[DFT (LDA)] CuAu-I ordered InGaAs₂ (P4̄m2), +0.8% biaxial strain in the (001) plane (remark: without LO-TO splitting): highest Γ-point phonon frequency = 242 cm^-1
[DFT-PBE] tetragonal TaNbCo₆ (P4/mmm), -0.8% biaxial strain in the (001) plane: average DOS within approximately ±0.2 eV of the Fermi level = 0.931 states/eV per atom
[DFT-PBE] hexagonal ScTaInC (P6̄m2): average DOS within approximately ±0.2 eV of the Fermi level = 0.340 states/eV per atom
[revPBE] rhombohedral Ta₂MoVC₄ (R3̄m): calculated bandgap = 0.00 eV
[DFT (r2SCAN)] monoclinic MgZn₄S₅ (Cm), on the lattice of CdZn4S5: electron effective mass = 0.20 m0
[DFT-PBE] tetragonal CsKGe₂Cl₆ (P4/mmm): hole effective mass (harmonic mean over directions) = 0.063 m0
[GW (G₀W₀@PBE)] CuPt-ordered GaAlAs₂ (R3m), at 0.5 GPa: calculated E_g^dir = 1.530 eV
[SevenNet-0 (machine-learned potential)] Ti4Cr2CN (P-3m1) (remark: without LO-TO splitting): highest Γ-point phonon frequency = 594 cm^-1
[DFT-PBEsol] HfTiGe2 (Amm2): average DOS within approximately ±0.2 eV of the Fermi level = 0.448 states/eV per atom, average Fermi velocity = 4.079 10⁵ m/s
[SevenNet-l3i5+D3(BJ) (machine-learned potential)] ScInAlN3 (Imm2), +2.4% uniaxial strain along [001], other dimensions held: strain energy = 6.771 meV/atom, applied uniaxial stress (σ > 0 for tension) = 8.120 GPa
[DFT (r2SCAN)] rhombohedral ZrVC₂ (R3̄m): average DOS within approximately ±0.2 eV of the Fermi level = 0.435 states/eV per atom, average Fermi velocity = 4.157 10⁵ m/s
[DFT-PBE] monoclinic Pt₂Pd₂GeSi₃ (Pm), +1.5% shear strain between [100] and [010]: average DOS within approximately ±0.2 eV of the Fermi level = 0.257 states/eV per atom
[DFT-PBEsol] rhombohedral SnVN₂ (R3̄m): atomic volume = 11.8 Å³/atom
[DFT (LDA)] Al2PAs (P-4m2), on the lattice of Ga2PAs: average nearest-neighbor distance = 2.366 angstrom, average Al-site bond length (4 nearest neighbors) = 2.379 angstrom
[SevenNet-l3i5 (machine-learned potential)] trigonal Mg₃Cd₃S₅Se (P3m1): stiffness matrix element C44 = 14.34 GPa
[PBE0@PBE] PbSnO₂, isolated sheet: calculated bandgap = 4.04 eV
[PET-OMAD-S (machine-learned potential)] rhombohedral Ge₂Si₃ (R3̄m): atomic volume = 21.0 Å³/atom
[DFT (r2SCAN)] AlB2-type niobium diboride: min. optical phonon freq. at Γ (imag. as negative) = 425.6 cm^-1
[hybrid DFT (HSE06)] rhombohedral MgZnSiGeO₆ (R3), +3% biaxial strain in the (0001) plane, other dimensions held: calculated bandgap = 4.58 eV
[PBE+rVV10L] orthorhombic Ti₄CoAl₇ (Imm2): average DOS within approximately ±0.4 eV of the Fermi level = 0.627 states/eV per atom
[WC] NaCl-type tin antimonide, -1% uniaxial strain along [111] (remark: doubtful: the k-mesh, or the interpolation on it, may be too coarse): average DOS within approximately ±0.2 eV of the Fermi level = 0.489 states/eV per atom, average Fermi velocity = 12.89 10⁵ m/s
[WC] monoclinic RbK₅Cl₆ (C2/m): calculated E_g^dir = 5.174 eV
[DFT-PBEsol] tetragonal NbZr₃O₈ (P4̄m2) (remark: doubtful): average DOS within approximately ±0.4 eV of the Fermi level = 0.254 states/eV per atom
[PBE+D3] hexagonal Ag₄CTe₆O (P6̄2m): formation enthalpy = 0.28 eV/atom